We ran r²SCAN on tetragonal Pt2W in I4/mmm, No. 139 and found that its width of hyperbolic range is 0.00 eV and its mean interband ε2 from 800 to 2500 nm is 57.
We ran r²SCAN on tetragonal Ag2SbY5 in I4/mcm, No. 140 and found that its width of hyperbolic range is 0.00 eV and its mean interband ε2 from 800 to 2500 nm is 37.
When orthorhombic In3Pt in Cmcm, No. 63 is calculated with r²SCAN, the width of hyperbolic range is 0.00 eV and the mean interband ε2 from 800 to 2500 nm is 51.
When BaSr2In3 in P4/mmm is calculated with r²SCAN, the width of hyperbolic range is 0.00 eV and the mean interband ε2 from 800 to 2500 nm is 20.